Q: What does r²SCAN ΔSCF on r²SCAN+rVV10 geometries give for a C atom (bonded to 2 H, O and C) of intact adsorbed EtOH on bare Ru(0001) (coverage 0.99 per nm²) (remark: not checked against measurements)?
A: The core-level C 1s binding-energy shift (relative to C bonded to 2 H, O and C in gaseous EtOH, after adding the adsorbate-free surface's work function) is -0.95 eV, the initial-state part of the C 1s shift (relative to C bonded to 2 H, O and C in gaseous EtOH, after adding the adsorbate-free surface's work function) is 1.59 eV and the final-state (screening) part of the C 1s shift (relative to C bonded to 2 H, O and C in gaseous EtOH, after adding the adsorbate-free surface's work function) is -2.54 eV.

Q: What does PBEsol ΔSCF on r²SCAN+rVV10 geometries give for a C atom (in C12H15Hf; bonded to 3 H and C; one of 2 alike) of the adsorbed product of the step O-Hf(MeCp)2(OMe)* → O-HfH(MeCp)2* + H2C=O (earlier: Hf(MeCp)2Me(OMe) binds at O-H and loses Me as CH4) on α-cristobalite SiO2(101) with 4.9 single silanols per nm² (coverage 0.61 per nm²) (remark: not checked against measurements; the product may have lower forms)?
A: The core-level C 1s binding-energy shift (relative to C bonded to 3 H and C in gaseous Hf(MeCp)2Me(OMe)) is 0.13 eV.

Task: estimate the r²SCAN ΔSCF on r²SCAN+rVV10 geometries result for a C atom (bonded to 2 O and C, and to Mo of the surface) of intact adsorbed EtCOOH on bare (110)-oriented molybdenum surface (coverage 0.89 per nm²) (remark: not checked against measurements).
Answer: C 1s binding energy shift relative to C bonded to 2 O and C in gas-phase propionic acid, after adding the work function of the adsorbate-free surface -3.81 eV, initial-state part of the C 1s shift (relative to C bonded to 2 O and C in gaseous EtCOOH, after adding the adsorbate-free surface's work function) 0.11 eV and final-state (screening) part of the C 1s shift (relative to C bonded to 2 O and C in gaseous EtCOOH, after adding the adsorbate-free surface's work function) -3.92 eV

Q: What does HSE06 ΔSCF on r²SCAN+rVV10 geometries give for a C atom (bonded to 3 H and Ga, and to Al of the surface) of intact adsorbed GaMe3 on amorphous Al<sub>2</sub>O<sub>3</sub> surface at a coverage of 7.2 F atoms per nm² (coverage 0.90 per nm²) (remark: not checked against measurements; one small patch, and a learned potential made the glass; the surface is metastable, as it has a lower form; at best metastable, as a reacted form is lower; a bond of the surface opens)?
A: The C 1s core-level shift (CLS) referenced to C with 3 H and one Ga as bonded neighbors in the free TMGa molecule is 1.17 eV.

Q: What does r²SCAN ΔSCF on r²SCAN+rVV10 geometries give for a C atom (in C2H3O; bonded to 3 H and C) of reacted acetic acid (split into C2H3O (on Ni and Si) and OH (on Si)) on clean (010)-oriented NiSi surface (Pnma convention, b shorter than a and c) (coverage 0.89 per nm²) (remark: not checked against measurements; the thin slab distorts; the surface is metastable, as it has a lower form; other products may be lower)?
A: The C 1s core-level shift relative to C bonded to 3 H and one C in gas-phase AcOH after adding the work function of the adsorbate-free surface is -2.62 eV, the C 1s XPS shift, initial-state part (ref. C bonded to 3 H and 1 C in AcOH gas, Φ of adsorbate-free surface added) is -0.07 eV and the screening contribution to the C 1s binding energy shift with respect to C bound to 3 H and C in gaseous AcOH (adsorbate-free surface work function added) is -2.55 eV.

Task: estimate the PBEsol ΔSCF on r²SCAN geometries result for Al on Hf's site next to C on O's site in HfZrO4 (Pc) (polar orthorhombic phase, Hf and Zr in alternate (001) planes, charge +3, on the O site with 2 Hf at 2.04 to 2.13 Å and 1 Zr at 2.17 Å, atom: C with 2 O at 1.29 to 1.31 Å and 1 Al at 1.96 Å, part of the defect) (remark: such values missed their lab check; less sure, as charge may have moved towards the hole).
Answer: ΔE<sub>B</sub>(C 1s) relative to C_O (q = -2) 7.86 eV

Q: What does RPBE ΔSCF on r²SCAN+rVV10 geometries give for a C atom (bonded to O and Ru, and to Ti of the surface; one of 2 alike) of intact adsorbed tricarbonyl(2,3-dimethylbutadiene)ruthenium on bare, unpassivated (100) TiN (coverage 0.86 per nm²) (remark: not checked against measurements)?
A: The chemical shift ΔE<sub>b</sub> of the C 1s photoelectron line, aligned to vacuum by adding the pre-adsorption work function and referred to C attached to O and Ru in gas-phase Ru(dmbd)(CO)<sub>3</sub> is -4.68 eV.

Task: estimate the r²SCAN ΔSCF on r²SCAN+rVV10 geometries result for a C atom (bonded to 2 F and C, and to Si of the surface) of intact adsorbed hexafluorobutadiene on pristine C54 TiSi<sub>2</sub>(001) (coverage 0.64 per nm²) (remark: not checked against measurements; the thin slab distorts; the surface is metastable, as it has a lower form; at best metastable, as a reacted form is lower).
Answer: C 1s core-level shift relative to C bonded to 2 F and one C in gas-phase C<sub>4</sub>F<sub>6</sub> after adding the work function of the adsorbate-free surface -4.01 eV, C 1s XPS shift, initial-state part (ref. C bonded to 2 F and 1 C in C<sub>4</sub>F<sub>6</sub> gas, Φ of adsorbate-free surface added) -0.94 eV and screening contribution to the C 1s binding energy shift with respect to C bound to 2 F and C in gaseous C<sub>4</sub>F<sub>6</sub> (adsorbate-free surface work function added) -3.07 eV